a-Al₂O₃ slab with 7.2 surface OH per nm², WF6 adsorbed on a full inhibitor layer of bis(dimethylamino)dimethylsilane (bound by SiMe2(NMe2)2 + H* → SiC4H12N* + C2H7N; 1.8 per nm²), less one molecule per cell,, slab cell with a surface area of 1.11 nm² / rev-vdW-DF2//r2SCAN+rVV10 (remark: not checked against measurements; includes a rearrangement of the surface; one patch of a glass that a learned potential made; the slab has a lower form) / molecular adsorption energy (negative if bound): -0.77 eV
hexagonal palladium silicide (P-62m), oxygen trapped by the palladium vacancy, lowest in energy of the symmetry-distinct Pd sites, O–Si coordination number 2 / r2SCAN (remark: rough, from a coarse k-mesh) / relaxation volume: 5.7 Å³
reaction cyclo[C(CH2CH3)CH2CH2CHCH]* → EtCpH* + H* on Si-terminated NiSi2(111), EtCpH: 1-ethylcyclopentadiene / harmonic transition-state theory on optB88-vdW//rev-vdW-DF2 (remark: the same calculation in rev-vdW-DF2 missed its lab check on barriers; the barrier may be too low, as DFT didn't follow the whole path) / log10 of the forward rate constant in s⁻¹ (200 °C): 1.4 / log10 of the forward rate constant in s⁻¹ (300 °C): 3.4 / log10 of the forward rate constant in s⁻¹ (400 °C): 4.8 / log10 of the backward rate constant in s⁻¹ (300 °C, per site at unit coverages): 5.4
5-atom silver cluster supported on the bare (10-10) surface of wurtzite ZnO, non-reacted adsorption configuration / rev-vdW-DF2 (remark: the same calculation in r2SCAN+rVV10 missed its lab check; the heaped form may be barely stable, or a saddle) / energy of the heaped or upright form less the flat-lying form: 0.48 eV
cubic platinum (Fm-3m), freestanding 1.72-nm-diameter nanowire oriented along the [110] direction, temperature 300 K, axial current flow, 43 atoms in the 1D unit cell / RPBE on rescaled PBEsol geometries (remark: not checked against measurements; the k-mesh may miscount a channel) / ballistic conductance (Fermi level shifted by -0.2 eV): 40.6 G₀ / ballistic conductance (Fermi level shifted by -0.1 eV): 42.6 G₀ / ballistic conductance (Fermi level shifted by +0.1 eV): 39.4 G₀ / ballistic conductance (Fermi level shifted by +0.2 eV): 32.6 G₀
bare Cu(111) slab, O atom (in Cl3MoO; bonded to Mo, and to Cu of the surface) of reacted MoOCl4 (split into Cl3MoO (on Cu) and Cl (on Cu)), θ = 1.14 nm⁻² / r2SCAN ΔSCF on r2SCAN+rVV10 geometries (remark: its lab check passed, but had no case like this; other products may be lower) / core-level O 1s binding energy (from the Fermi level, calibrated to one measured line): 530.61 eV
BuNH2 adsorbed on hydroxylated anatase TiO2(001), with 4.7 terminal OH per nm², coverage 0.78 per nm², intact / r2SCAN+rVV10 (remark: the real surface's reconstruction is left out; at best metastable, as a reacted form is lower in r2SCAN+rVV10) / deformation energy of the surface: 0.50 eV / deformation energy of the adsorbate: 0.03 eV / interaction energy of the deformed adsorbate and surface: -1.77 eV / nonlocal dispersion term of the adsorption energy: -0.37 eV
fluorine-on-oxygen substitutional defect in amorphous indium-gallium-zinc oxide (In:Ga:Zn molar ratio of 10:1:1), E_F = E_CBM, μ referenced to ½F₂ and ½O₂ / HSE06 (remark: a learned potential made the glass; not checked against measurements; some sites trap no further electrons) / standard deviation over sites of the formation energy (charge +1): 0.26 eV
a-HfO₂ slab with 6.7 surface OH per nm², reaction O-H* + HfCl4 → O-HfCl3* + HCl at a full inhibitor layer of CF3COOH (bound by CF3COOH + OH* → C2O2F3* + H2O; 4.2 per nm²), less one molecule per cell,, slab cell with a surface area of 1.19 nm² / optB88-vdW//r2SCAN+rVV10 (remark: not checked against measurements; one patch of a glass that a learned potential made) / reaction energy (from the separated reactants to the separated products): 0.37 eV
amorphous In-Ga-Zn-O (In:Ga:Zn = 1:2:1), O atom (bonded to 1 In and 2 Ga; 3.60 Å from the defect) at an O vacancy holding one H (charge -1; as H on metal; the missing O was bonded to 1 In, 1 Ga and 1 Zn; nearest metals In at 2.0 Å, Zn at 2.1 Å, Ga at 2.6 Å, Ga at 3.2 Å and Zn at 3.5 Å) / r2SCAN (remark: such values missed their lab check; a learned potential made the glass; metals trap two of the electrons, and in HSE06 such forms are almost never as stable as charge +1; includes a lasting rearrangement of the glass) / quadrupole coupling C_Q of ¹⁷O: 5.68 MHz / field-gradient asymmetry η: 0.80
IrAl(110) slab with Al/Ir termination and an AlF adsorbate layer, lateral cell area: 1.02 nm² / RPBE//rev-vdW-DF2 (remark: not checked against measurements) / mean adsorption energy per adsorbate (negative if bound) (11.7 per nm²): -2.16 eV
non-crystalline InGaZnO₄ formed by cooling at 270 kelvin per picosecond, Ga atom (with a share of the trapped electrons; neighbours O at 1.81, 1.84, 1.84 and 1.93 Å; nearest metal In at 3.00 Å; 2.29 Å from the defect) at an O vacancy (charge 0; the missing O was bonded to 1 In, 1 Ga and 2 Zn; nearest metals In at 1.6 Å, Zn at 1.8 Å, Ga at 2.3 Å, Zn at 2.8 Å and Ga at 3.4 Å) / HSE06 on r2SCAN geometries (remark: such values missed their lab check; a learned potential made the glass) / quadrupole coupling C_Q of ⁷¹Ga: 21.0 MHz / field-gradient asymmetry η: 0.21